Calculated properties

Task: estimate the transition-state theory on r2SCAN+rVV10 result for the reaction Ru(tmm)(CO)3 → Ru(tmm)(CO)2* + CO (Ru(tmm)(CO)3 = tricarbonyl(trimethylenemethane)ruthenium) at a full inhibitor layer of butyltrihydroxysilane (bound by Si(nBu)(OH)3 + H* → SiC4H11O2* + H2O; 2.8 per nm²), less one molecule per cell, on amorphous SiO2 with 4.1 OH/nm² (A = 1.45 nm², P = 10 Pa) (remark: not checked against measurements; one patch of a glass that a learned potential made; the slab has a lower form; with estimated vibrations).
Answer: log10 of the prefactor of the reaction from the adsorbed state in s⁻¹ at 250 °C 11.9 and log10 of the rate constant from the adsorbed state in s⁻¹ at 250 °C -4.8

Q: What does transition-state theory on r2SCAN+rVV10 give for the reaction [C2F3O2]* + HfCl4 → Cl* + [C2F3O2]HfCl3* at a full inhibitor layer of CF3COOH (bound by CF3COOH → C2O2F3* + ½ H2; 6.3 per nm²), less one molecule per cell, on bare ruthenium(0001) (A = 1.57 nm², P = 10 Pa) (remark: not checked against measurements; from a constrained structure, not a true saddle; the top may be a constrained point on the way into the layer; with estimated vibrations)?
A: The log10 of the prefactor of the reaction from the adsorbed state in s⁻¹ at 250 °C is 12.6 and the log10 of the rate constant from the adsorbed state in s⁻¹ at 250 °C is 0.9.

Q: What does transition-state theory on r2SCAN+rVV10 give for the reaction Hf(OiPr)4 → Hf(OiPr)3* + OiPr* (Hf(OiPr)4 = tetraisopropoxohafnium) at a full inhibitor layer of acetic acid (bound by AcOH → C2H3O2* + ½ H2; 7.4 per nm²) on bare tungsten(110) (A = 1.48 nm², P = 10 Pa) (remark: not checked against measurements; from a constrained structure, not a true saddle; with estimated vibrations)?
A: The log10 of the prefactor of the reaction from the adsorbed state in s⁻¹ at 250 °C is 10.3 and the log10 of the rate constant from the adsorbed state in s⁻¹ at 250 °C is -75.0.

Task: estimate the transition-state theory on r2SCAN+rVV10 result for the reaction Mo(CO)6 → Mo(CO)5* + CO at a full inhibitor layer of aniline (bound by aniline + OH* → C6H6N* + H2O; 4.5 per nm²) on amorphous Al2O3 with 7.2 OH/nm² (A = 1.11 nm², P = 10 Pa) (remark: not checked against measurements; from a constrained structure, not a true saddle; one patch of a glass that a learned potential made; the slab has a lower form; with estimated vibrations).
Answer: log10 of the prefactor of the reaction from the adsorbed state in s⁻¹ at 250 °C 12.3 and log10 of the rate constant from the adsorbed state in s⁻¹ at 250 °C -60.8

Q: What does transition-state theory on r2SCAN+rVV10 give for the reaction MoF6 → MoF5* + F* at a full inhibitor layer of butylphosphonic acid (bound by BuPO3H2 → PC4H10O3* + ½ H2; 5.6 per nm²) on bare TiN(100) (1.78 nm² cell, gas at 10 Pa) (remark: not checked against measurements; from a constrained structure, not a true saddle; its electronic state is in doubt; the adsorbed precursor is ionized, so this holds only at about one per cell; with estimated vibrations)?
A: The log10 of the prefactor of the reaction from the adsorbed state in s⁻¹ at 400 °C is 10.8 and the log10 of the rate constant from the adsorbed state in s⁻¹ at 400 °C is -34.8.

Q: What does transition-state theory on r2SCAN+rVV10 give for the reaction [C2H3O2]* + MoOF4 → F* + [C2H3O2]MoOF3 at a full inhibitor layer of acetic acid (bound by AcOH + NH2* → C2H3O2* + NH3; 4.3 per nm²) on a-Si3N4 surface bearing 4.3 NH2 groups and 4.3 NH groups per nm² (A = 1.16 nm², P = 10 Pa) (remark: not checked against measurements; a higher saddle may lie on the way; an unconfirmed saddle; its edge-sharing tetrahedra may be unusually reactive; one patch of a glass that a learned potential made; the slab has a lower form; with estimated vibrations)?
A: The log10 of the prefactor of the reaction from the adsorbed state in s⁻¹ at 400 °C is 13.2 and the log10 of the rate constant from the adsorbed state in s⁻¹ at 400 °C is -1.3.

Q: What does transition-state theory on r2SCAN+rVV10 give for the reaction HfCp(NMe2)3 → Hf(C5H5)(NMe2)2* + NMe2* (HfCp(NMe2)3 = (cyclopentadienyl)tris(dimethylamido)hafnium) at a full inhibitor layer of hexanethiol (bound by HexSH → C6H13S* + ½ H2; 6.1 per nm²) on bare copper(111) (A = 1.48 nm², P = 10 Pa) (remark: not checked against measurements; a surface atom is drawn up, over an unknown barrier; from a constrained structure, not a true saddle; its electronic state is in doubt; with estimated vibrations)?
A: The log10 of the prefactor of the reaction from the adsorbed state in s⁻¹ at 250 °C is 9.8 and the log10 of the rate constant from the adsorbed state in s⁻¹ at 250 °C is -31.3.

Task: estimate the transition-state theory on r2SCAN+rVV10 result for the reaction Ru(tmm)(CO)3 → Ru(tmm)(CO)2* + CO* (Ru(tmm)(CO)3 = tricarbonyl(trimethylenemethane)ruthenium) at a full inhibitor layer of butylphosphonic acid (bound by BuPO3H2 → PC4H10O3* + ½ H2; 5.9 per nm²), less one molecule per cell, on bare molybdenum(110) (A = 1.54 nm², P = 10 Pa) (remark: not checked against measurements; a structure isn't fully relaxed; from a constrained structure, not a true saddle; the inhibitors move aside, over an unknown barrier; the reference layer relaxed to a lower form; with estimated vibrations).
Answer: log10 of the prefactor of the reaction from the adsorbed state in s⁻¹ at 250 °C 10.8 and log10 of the rate constant from the adsorbed state in s⁻¹ at 250 °C -54.2